First-principles data

DD-PBE0 on r²SCAN geometries predicts that Al_i in amorphous Al3O3N (in charge state +3, mean value across supercells) (remark: not checked against measurements; a learned potential made the glass; a lower path may be missing) has a barrier to migrate 10 Å from its lowest site of 2.93 eV.
r²SCAN+rVV10 on r²SCAN geometries predicts that Mg_i in amorphous Si3N4 (in charge state 0, mean value across supercells) (remark: not checked against measurements; a learned potential made the glass; the guest binds to a flaw of the glass in some cells) has a barrier to migrate 10 Å from its lowest site of 3.78 eV.
DD-PBE0 on r²SCAN geometries predicts that an extra magnesium atom in a bond-switched, ordinary-density glassy SiO2 model (in charge state +2, mean value across supercells) (remark: not checked against measurements; the glass is a bond-switching model) has a barrier to migrate 10 Å from its lowest site of 1.18 eV.
PBEsol on r²SCAN geometries gives an extra Cu atom in amorphous La2Si2O7 (charge +1, mean over cells) (remark: not checked against measurements; a learned potential made the glass; a lower path may be missing) a barrier to migrate 10 Å from its lowest site of 1.45 eV.
DFT (r2SCAN) gives interstitial Al in Si-rich a-SiN:H (13 at.% H) (in charge state +1, mean value across supercells) (remark: not checked against measurements; the glass is a bond-switching model) a barrier to migrate 10 Å from its lowest site of 3.45 eV.
HSE06 on r²SCAN geometries predicts that Sb_i in amorphous Si3N4 (in charge state 0, mean value across supercells) (remark: not checked against measurements; a learned potential made the glass; a saddle is unconfirmed; the guest binds to a flaw of the glass in some cells; a lower path may be missing) has a barrier to migrate 10 Å from its lowest site of 5.50 eV.
DD-PBE0 on r²SCAN geometries gives an extra Zn atom in densified amorphous SiO2 (in charge state 0, mean value across supercells) (remark: not checked against measurements; the glass is a bond-switching model) a barrier to migrate 10 Å from its lowest site of 1.90 eV.
DD-PBE0 on r²SCAN geometries gives an interstitial Sr in fluorinated silica glass (SiOF) containing 7% F (in charge state +2, mean value across supercells) (remark: not checked against measurements; the glass is a bond-switching model) a barrier to migrate 10 Å from its lowest site of 0.92 eV.
r²SCAN+rVV10 on r²SCAN geometries predicts that K_i in amorphous Na2Si2O5 (in charge state +1, mean value across supercells) (remark: not checked against measurements; a learned potential made the glass) has a barrier to migrate 10 Å from its lowest site of 1.07 eV.
PBEsol on r²SCAN geometries predicts that one Mo interstitial in phosphorus-doped silica glass with one P per eight Si (in charge state +1, mean value across supercells) (remark: not checked against measurements; the glass is a bond-switching model; a lower path may be missing) has a barrier to migrate 10 Å from its lowest site of 2.22 eV.
DFT (r2SCAN) predicts that an interstitial Li atom in hydrogenated amorphous carbon (a-C:H) containing 36 at.% H (in charge state 0, mean value across supercells) (remark: not checked against measurements; the glass is a bond-switching model; charge or spin leaves the guest in some cells) has a barrier to migrate 10 Å from its lowest site of 1.31 eV.
PBEsol on r²SCAN geometries gives Ru_i in amorphous Zr2Al2O7 (in charge state 0, mean value across supercells) (remark: not checked against measurements; a learned potential made the glass) a barrier to migrate 10 Å from its lowest site of 2.71 eV.
PBEsol on r²SCAN geometries gives Cu_i in amorphous CaMgSi2O6 (in charge state 0, mean value across supercells) (remark: not checked against measurements; a learned potential made the glass) a barrier to migrate 10 Å from its lowest site of 1.14 eV.
HSE06 on r²SCAN geometries predicts that Cu_i in amorphous GeO2 (in charge state +1, mean value across supercells) (remark: not checked against measurements; a learned potential made the glass) has a barrier to migrate 10 Å from its lowest site of 0.73 eV.
DFT (r2SCAN) gives a single Ca interstitial in amorphous SiOₓ, x = 1.5 (in charge state +1, mean value across supercells) (remark: not checked against measurements; the glass is a bond-switching model; charge or spin leaves the guest in some cells) a barrier to migrate 10 Å from its lowest site of 0.83 eV.
r²SCAN+rVV10 on r²SCAN geometries predicts that Co_i in amorphous Si2N2O (in charge state +1, mean value across supercells) (remark: not checked against measurements; a learned potential made the glass; the guest binds to a flaw of the glass in some cells) has a barrier to migrate 10 Å from its lowest site of 1.61 eV.
DFT (r2SCAN) gives Ni_i in amorphous Si3N4 (in charge state 0, mean value across supercells) (remark: not checked against measurements; a learned potential made the glass; charge or spin leaves the guest in some cells; the guest binds to a flaw of the glass in some cells) a barrier to migrate 10 Å from its lowest site of 2.50 eV.
DD-PBE0 on r²SCAN geometries predicts that Al_i in amorphous Ta3N5 (in charge state +3, mean value across supercells) (remark: not checked against measurements; a learned potential made the glass; a lower path may be missing) has a barrier to migrate 10 Å from its lowest site of 3.17 eV.
r²SCAN+rVV10 on r²SCAN geometries gives an extra indium atom in a bond-switched, ordinary-density glassy SiO2 model (in charge state +1, mean value across supercells) (remark: not checked against measurements; the glass is a bond-switching model) a barrier to migrate 10 Å from its lowest site of 1.01 eV.
DFT (r2SCAN) gives Zn_i in amorphous In2O3 (in charge state +2, mean value across supercells) (remark: not checked against measurements; a learned potential made the glass; a lower path may be missing) a barrier to migrate 10 Å from its lowest site of 1.96 eV.
r²SCAN+rVV10 on r²SCAN geometries predicts that an additional Li atom dissolved in a-SiC:H (42% H) (in charge state +1, mean value across supercells) (remark: not checked against measurements; the glass is a bond-switching model) has a barrier to migrate 10 Å from its lowest site of 0.58 eV.
DD-PBE0 on r²SCAN geometries gives an extra Cu atom in amorphous Na2Si2O5 (charge 0, mean over cells) (remark: not checked against measurements; a learned potential made the glass; a lower path may be missing; charge or spin leaves the guest in some cells; an electronic state is unsure) a barrier to migrate 10 Å from its lowest site of 1.28 eV.
HSE06 on r²SCAN geometries gives an extra Co atom in amorphous SiOCN with 11% H (charge 0, mean over cells) (remark: not checked against measurements; the glass is a bond-switching model; a lower path may be missing) a barrier to migrate 10 Å from its lowest site of 2.39 eV.
r²SCAN+rVV10 on r²SCAN geometries gives an extra Pb atom in fluorosilicate glass (SiOF) with 7% F (charge +1, mean over cells) (remark: not checked against measurements; the glass is a bond-switching model) a barrier to migrate 10 Å from its lowest site of 1.19 eV.